First-principles data

HSE06 predicts that ZnTa2O6 (P42/mnm) has a theoretical VBM–CBM gap of 4.43 eV. As measured, ZnTa2O6 (Pbcn) has a band gap of 4.36 eV.